DFT results

H transfer to the surface (H$_{2}$O* → OH* + H*) on the Si-terminated (112) slab of tetragonal MoSi$_{2}$ with a preadsorbed O layer of 14.5 atoms nm⁻², supercell area of 1.24 nm² / rev-vdW-DF2 (remark: this method missed its lab check on clean surfaces' barriers; the surface itself rearranges; the layer rearranges into a lower form than its reference; the layer has a lower arrangement that the search missed; the barrier may be too high, as the path starts above the reactants' lowest state; the layer rearranges into a higher form than its reference, and a lower one may exist; may include a further rebuilding of the surface) / E$_{a}$ of the reverse step, with the products adsorbed apart as the reference 1.87 eV
Mo(C$_{6}$H$_{6}$)(CO)* dissociation into Mo(C$_{6}$H$_{6}$)* and CO* on O-precovered Mo(110) (8.0 O/nm²), supercell area of 1.12 nm² / RPBE//rev-vdW-DF2 (remark: the barrier may be too high, as the path starts above the reactants' lowest state; the layer rearranges into a higher form than its reference, and a lower one may exist) / E$_{a}$ of the reverse step, with the products adsorbed apart as the reference 0.73 eV
dissociation of adsorbed RuF into adsorbed Ru and F on Ru(0001) with 11.8 preadsorbed O atoms per nm², supercell area of 1.02 nm² / r2SCAN+rVV10//rev-vdW-DF2 (remark: the same calculation in rev-vdW-DF2 missed its lab check on clean surfaces' barriers; the products may have a lower form, or attract) / E$_{a}$ of the reverse step, with the products adsorbed apart as the reference 0.10 eV
Si$_{2}$H$_{6}$* + Cl* → SiH$_{3}$SiH$_{2}$* + HCl* on Rh(111) (4.0 Cl/nm² precoverage), supercell area of 1.01 nm² / r2SCAN+rVV10//rev-vdW-DF2 (remark: the same calculation in rev-vdW-DF2 missed its lab check on clean surfaces' barriers; an adsorbed state may be short-lived; a bond is so stretched that an adsorbate may be little more than its pieces; the path may rise further; only an estimate, as no saddle converged; the slab's lower magnetic state isn't used; further bonds break past the saddle; the top lies below the separated reactants or products) / E$_{a}$ of the reverse step, with the products adsorbed apart as the reference 2.62 eV
dissociation of SiH$_{4}$* into SiH$_{3}$* and H* on the Si-terminated C54 TiSi$_{2}$(111) surface precovered with 17.6 Ti atoms/nm², supercell area of 1.36 nm² / optB88-vdW//rev-vdW-DF2 (remark: the same calculation in rev-vdW-DF2 missed its lab check on clean surfaces' barriers; the program warned about an electronic state; an adsorbed state may be short-lived; the saddle is mainly another motion than the bond's breaking) / E$_{a}$ of the reverse step, with the products adsorbed apart as the reference 2.45 eV
reaction HCl* → Cl* + H* on Ni/Si-terminated NiSi(111) precovered with 3.5 Cl per nm², supercell area of 1.16 nm² / RPBE//rev-vdW-DF2 (remark: the layer rearranges into a higher form than its reference, and a lower one may exist) / E$_{a}$ of the reverse step, with the products adsorbed apart as the reference 1.15 eV
the reaction CoCp(CO)2* → Co(cyclo[CCHCHCHCH])(CO)2* + H* on Si-terminated CoSi2(111) precovered with 1.3 Co(Cp) per nm², 1.49 nm² cell / optB88-vdW//rev-vdW-DF2 (remark: the same calculation in rev-vdW-DF2 missed its lab check on clean surfaces' barriers) / E$_{a}$ of the reverse step, with the products adsorbed apart as the reference 0.96 eV / apparent activation energy relative to the gas-phase reactant -0.38 eV
the reaction Co(CH2CHCH2)(CO)3* → Co(CH2CHCH2)(CO)2* + CO* on Co/Si-terminated CoSi(100) precovered with 3.8 CO per nm², 1.56 nm² cell / rev-vdW-DF2 (remark: this method missed its lab check on clean surfaces' barriers; an adsorbed state may be short-lived; the barrier may be too high, as the path starts above the reactants' lowest state; an earlier saddle may be higher) / E$_{a}$ of the reverse step, with the products adsorbed apart as the reference 2.38 eV
reaction Sc(Cp)* → Sc(cyclo[CCHCHCHCH])* + H* on Al/Sc-terminated Al3Sc(111) precovered with 13.8 Al per nm², supercell area of 1.16 nm² / RPBE//rev-vdW-DF2 (remark: the surface itself rearranges) / E$_{a}$ of the reverse step, with the products adsorbed apart as the reference 1.33 eV
the reaction Ni(acac)* → Ni* + acac* on Al/Ni-terminated NiAl(110) precovered with 6.4 O per nm², 0.94 nm² cell, acac: acetylacetonate / rev-vdW-DF2 (remark: this method missed its lab check on clean surfaces' barriers; the saddle has no imaginary mode on a rigid slab; the search may have missed a lower arrangement of the layer) / E$_{a}$ of the reverse step, with the products adsorbed apart as the reference 0.36 eV / change in transition-state energy from the clean surface, with both energies relative to the gas -0.43 eV
reaction CuCl* → Cu* + Cl* on Al-terminated θ-CuAl2(001) precovered with 2.7 Al per nm², supercell area of 1.46 nm² / RPBE//rev-vdW-DF2 (remark: the saddle has no imaginary mode on a rigid slab) / E$_{a}$ of the reverse step, with the products adsorbed apart as the reference 0.43 eV / apparent activation energy relative to the gas-phase reactant -3.22 eV
reaction Ru(cyclo[C(CHCH3)CHCHCHCH])* → Ru* + cyclo[C(CHCH3)CHCHCHCH]* on Al-terminated RuAl(100) precovered with 7.4 Al per nm², supercell area of 1.07 nm² / r2SCAN+rVV10//rev-vdW-DF2 (remark: the same calculation in rev-vdW-DF2 missed its lab check on clean surfaces' barriers; an adsorbed state may be short-lived; a lower path, on which other bonds change too, may exist; only an estimate, as no saddle converged) / E$_{a}$ of the reverse step, with the products adsorbed apart as the reference 1.06 eV
HCl* → Cl* + H* on O-precovered Ir(111) (5.8 O/nm²), supercell area of 1.03 nm² / r2SCAN+rVV10//rev-vdW-DF2 (remark: the same calculation in rev-vdW-DF2 missed its lab check on clean surfaces' barriers) / E$_{a}$ of the reverse step, with the products adsorbed apart as the reference 0.96 eV / change in transition-state energy from the clean surface, with both energies relative to the gas -0.07 eV